We ran HSE06 + spin-orbit coupling on holes in La3GaO6 (space group Cmc21) and found that its Seebeck coefficient S at T = 600 K and doping concentration 1e+18 cm⁻³ is 765 μV/K, its Seebeck coefficient S at T = 600 K and doping concentration 1e+19 cm⁻³ is 567 μV/K, its Seebeck coefficient S at T = 600 K and doping concentration 1e+20 cm⁻³ is 369 μV/K and its Seebeck coefficient S at T = 600 K and doping concentration 1e+21 cm⁻³ is 174 μV/K.
We ran HSE06 + spin-orbit coupling on electrons in K2Zr(BO3)2 (space group R-3m) and found that its Seebeck coefficient S at T = 600 K and doping concentration 1e+18 cm⁻³ is -596 μV/K, its Seebeck coefficient S at T = 600 K and doping concentration 1e+19 cm⁻³ is -398 μV/K, its Seebeck coefficient S at T = 600 K and doping concentration 1e+20 cm⁻³ is -209 μV/K and its Seebeck coefficient S at T = 600 K and doping concentration 1e+21 cm⁻³ is -69 μV/K.
We ran r²SCAN + spin-orbit coupling on holes in HgGa4P4Se (space group R3m) (remark: The undoped crystal's own electrons and holes change the coefficient by 10 μV/K or more up to 10¹⁸ per cm³ at 900 K, and the second set's often at heavier doping and lower temperature too. Those values hang on the gap, and on giving electrons and holes the same relaxation time. r2SCAN usually makes a gap too narrow. HSE06 gives these bands a gap of 1.53 eV) and found that its Seebeck coefficient S at T = 600 K and doping concentration 1e+18 cm⁻³ is 542 μV/K, its Seebeck coefficient S at T = 600 K and doping concentration 1e+19 cm⁻³ is 346 μV/K, its Seebeck coefficient S at T = 600 K and doping concentration 1e+20 cm⁻³ is 172 μV/K and its Seebeck coefficient S at T = 600 K and doping concentration 1e+21 cm⁻³ is 65 μV/K.
When holes in LaGaF6 (space group Fm-3m) is calculated with r²SCAN + spin-orbit coupling (remark: The holes are so heavy that they may hop rather than move in bands, which the calculation assumes), the Seebeck coefficient S at T = 600 K and doping concentration 1e+18 cm⁻³ is 905 μV/K, the Seebeck coefficient S at T = 600 K and doping concentration 1e+19 cm⁻³ is 706 μV/K, the Seebeck coefficient S at T = 600 K and doping concentration 1e+20 cm⁻³ is 508 μV/K and the Seebeck coefficient S at T = 600 K and doping concentration 1e+21 cm⁻³ is 310 μV/K.
We ran HSE06 + spin-orbit coupling on electrons in Cd2Os(CN)6 (space group P-31m) and found that its Seebeck coefficient S at T = 600 K and doping concentration 1e+18 cm⁻³ is -558 μV/K, its Seebeck coefficient S at T = 600 K and doping concentration 1e+19 cm⁻³ is -363 μV/K, its Seebeck coefficient S at T = 600 K and doping concentration 1e+20 cm⁻³ is -191 μV/K and its Seebeck coefficient S at T = 600 K and doping concentration 1e+21 cm⁻³ is -108 μV/K.
When electrons in ZnAl4As4Se (space group R3m) is calculated with r²SCAN + spin-orbit coupling, the Seebeck coefficient S at T = 600 K and doping concentration 1e+18 cm⁻³ is -564 μV/K, the Seebeck coefficient S at T = 600 K and doping concentration 1e+19 cm⁻³ is -367 μV/K, the Seebeck coefficient S at T = 600 K and doping concentration 1e+20 cm⁻³ is -181 μV/K and the Seebeck coefficient S at T = 600 K and doping concentration 1e+21 cm⁻³ is -49 μV/K.
When holes in CaGaSbO5 (space group C2/c) is calculated with r²SCAN + spin-orbit coupling, the Seebeck coefficient S at T = 600 K and doping concentration 1e+18 cm⁻³ is 760 μV/K, the Seebeck coefficient S at T = 600 K and doping concentration 1e+19 cm⁻³ is 562 μV/K, the Seebeck coefficient S at T = 600 K and doping concentration 1e+20 cm⁻³ is 365 μV/K and the Seebeck coefficient S at T = 600 K and doping concentration 1e+21 cm⁻³ is 175 μV/K.
We ran r²SCAN + spin-orbit coupling on electrons in Sr2(SeO4)F2 (space group C2/c) and found that its Seebeck coefficient S at T = 600 K and doping concentration 1e+18 cm⁻³ is -529 μV/K, its Seebeck coefficient S at T = 600 K and doping concentration 1e+19 cm⁻³ is -332 μV/K, its Seebeck coefficient S at T = 600 K and doping concentration 1e+20 cm⁻³ is -152 μV/K and its Seebeck coefficient S at T = 600 K and doping concentration 1e+21 cm⁻³ is -40 μV/K.
We ran HSE06 + spin-orbit coupling on electrons in MgHgZn2S4 (space group I-42m) and found that its Seebeck coefficient S at T = 600 K and doping concentration 1e+18 cm⁻³ is -387 μV/K, its Seebeck coefficient S at T = 600 K and doping concentration 1e+19 cm⁻³ is -199 μV/K and its Seebeck coefficient S at T = 600 K and doping concentration 1e+20 cm⁻³ is -65 μV/K.
We ran r²SCAN + spin-orbit coupling on holes in GaNbO4 (space group C2/m) and found that its Seebeck coefficient S at T = 600 K and doping concentration 1e+18 cm⁻³ is 812 μV/K, its Seebeck coefficient S at T = 600 K and doping concentration 1e+19 cm⁻³ is 614 μV/K, its Seebeck coefficient S at T = 600 K and doping concentration 1e+20 cm⁻³ is 415 μV/K and its Seebeck coefficient S at T = 600 K and doping concentration 1e+21 cm⁻³ is 218 μV/K.
We ran HSE06 + spin-orbit coupling on electrons in Ti3Ni4Bi2Sb2 (space group I-42m) and found that its Seebeck coefficient S at T = 600 K and doping concentration 1e+18 cm⁻³ is -525 μV/K, its Seebeck coefficient S at T = 600 K and doping concentration 1e+19 cm⁻³ is -454 μV/K, its Seebeck coefficient S at T = 600 K and doping concentration 1e+20 cm⁻³ is -265 μV/K and its Seebeck coefficient S at T = 600 K and doping concentration 1e+21 cm⁻³ is -108 μV/K.
We ran r²SCAN + spin-orbit coupling on holes in Ca5Ga2As6 (space group Pbam) (remark: The undoped crystal's own electrons and holes change the coefficient by 10 μV/K or more up to 10¹⁹ per cm³ at 600 K and up to 10²⁰ at 900 K, and the second set's often at heavier doping and lower temperature too. Those values, of which some even have their sign reversed, hang on the gap, and on giving electrons and holes the same relaxation time. r2SCAN usually makes a gap too narrow. HSE06 gives these bands a gap of 0.69 eV) and found that its Seebeck coefficient S at T = 600 K and doping concentration 1e+18 cm⁻³ is 26 μV/K, its Seebeck coefficient S at T = 600 K and doping concentration 1e+19 cm⁻³ is 347 μV/K, its Seebeck coefficient S at T = 600 K and doping concentration 1e+20 cm⁻³ is 212 μV/K and its Seebeck coefficient S at T = 600 K and doping concentration 1e+21 cm⁻³ is 28 μV/K.